Simulation summary

HSE06 predicts that monoclinic As1 Cd1 P1 Si1(010) (space group Cc, monoclinic) (12.2 Å slab) has a calculated bandgap of 1.6 eV.

r2SCAN+D4 gives a sheet of rhombohedral Al2 Mg1 Se4 (space group R3̄m, rhombohedral) (1-layer) a calculated minimum direct energy gap of 1.973 eV.

LDA predicts that the (010) surface of Ba3Ag4Sn2 (space group C2/m) (4.8 Å film) has a calculated bandgap of 0.0 eV.

mTASK gives orthorhombic Ag1 Al3(010) (space group Pmmn, orthorhombic) (4.0 Å slab) a work function of 4.3 eV.

PBEsol predicts that BeZn4Te5 (space group I-4) has an atomic volume of 27 A^3/atom.

MACE-MPA-0 (machine-learned potential) gives a neutral missing Ta atom (v_{Ta}) in trigonal Si2 Ta1 (space group P3₂12, trigonal) (27-atom simulation cell, Ta-rich chemical potentials) a formation energy E_f of 3.4 eV.

vdW-DF-C09 predicts that BaSr8MgLa2 (space group Imm2) (remark: doubtful: it includes the strain energy of another functional's geometry) has an enthalpy of mixing ΔH_mix from the Amm2 end members BaSr₄La and Sr₄MgLa of 3.286 meV/atom.

PBEsol gives orthorhombic Al1 Cr1 (space group Imma, orthorhombic) a cell parameter a of 3.029 Å, a cell length b of 4.165 Å, a cell length c of 8.151 Å, a ρ of 5.102 g/cm3, a mean distance to the closest neighbouring atom of 2.418 Å and a separation of the closest pair of atoms of 2.246 Å.

HISS predicts that a (110) film of Ta8 Zn1 (~14 Å thick, outermost Ta replaced by Zr) has a work function of 4.6 eV.

r2SCAN gives orthorhombic S3 Sr1(010) (space group Aea2, orthorhombic) (4.0 Å slab) an ionization potential of 4.9 eV.

HSE03 predicts that tetragonal Ni2 P2 Tm1 (space group I4/mmm, tetragonal) has a near-Fermi-level density of states (DOS, window half-width ≈ 0.2 eV) of 0.787 states/eV per atom, a spin polarisation near the Fermi level of -62.88 % and a maximum site-projected spin moment of 1.335 μ_B.

PBEsol gives trigonal As1 B3 P2(112̄0) (space group P3m1, trigonal) (6.5 Å slab) an E_vac − E_CBM of 5.1 eV.

optB88-vdW predicts that triclinic ordered PtS₀.₂₅Se₁.₅Te₀.₂₅ (space group P1, triclinic) has a near-Fermi-level density of states (DOS, window half-width ≈ 0.4 eV) of 0.259 states/eV per atom.

optB88-vdW gives a sheet of rhombohedral ordered In₀.₅Ga₀.₅S₀.₅Te₀.₅ (space group R3m, rhombohedral) (2 monolayers) (remark: doubtful) an E_vac − E_CBM of 5.4 eV.

BLYP predicts that In substituting for Sn in Ca2Pd4SnSi3 (space group P-4m2) (1 in 4) has a near-Fermi-level density of states (DOS, window half-width ≈ 0.4 eV) of 0.470 states/eV per atom.

PBEsol+DMFT gives tetragonal Ca1 Mn1 P2 Rh1 (space group I4̄m2, tetragonal) a largest long-lived d-shell local moment in the paramagnetic state of 0.412 μ_B and an instantaneous d-shell moment (maximum over sites) of 1.971 μ_B.

PBEsol predicts that tetragonal Mo1 N4 Ti4(100) (space group I4/m, tetragonal) (9.9 Å slab) has a surface formation energy of 2.5 J/m^2.

rev-vdW-DF2 predicts that orthorhombic Hf1 S4 Sr2 (space group Pbam, orthorhombic) has an electron effective mass of 0.56 mₑ.

optB86b-vdW gives a neutral interstitial Cu atom (Cuᵢ) in orthorhombic In1 La1 Po2 (space group Amm2, orthorhombic) (24-site supercell) a calculated widest gap in the density of states around E_F of 0.203 eV and a calculated E_LUMO − E_HOMO of 0.000 eV.

HSE06 gives a neutral In-on-Sr antisite (next to 4 Au and 12 In) in Sr2AuIn7 (space group P4mm) (30-atom cell) a near-Fermi-level density of states (DOS, window half-width ≈ 0.4 eV) of 0.274 states/eV per atom.

PBEsol predicts that tetragonal Ag2 La4 O1 (space group I4/mmm, tetragonal) has an elastic stiffness coefficient c33 of 99.13 GPa, an elastic stiffness coefficient c44 of 12.08 GPa, a ν (Hill average) of 0.363, an aggregate compressional wave velocity V_P of 3.591 km/s, a transverse sound velocity v_t of the polycrystalline aggregate of 1.665 km/s and a Debye temperature from elastic wave velocities of 187.5 K.

PET-OMat-S (machine-learned potential) predicts that tetragonal Ag1 Ir1 Pt6 (space group P4/mmm, tetragonal) has an atomic volume of 16 A^3/atom.

LDA gives hexagonal C2 Ge1 In1 Mo4(112̄0) (space group P6̄m2, hexagonal) (7.8 Å slab) a work function of 4.6 eV.

PBEsol gives a neutral Ca interstitial (Caᵢ) in tetragonal Ca2 Sn1 Zn1 (space group P4/mmm, tetragonal) (32-site supercell) a near-Fermi-level density of states (DOS, window half-width ≈ 0.4 eV) of 0.485 states/eV per atom.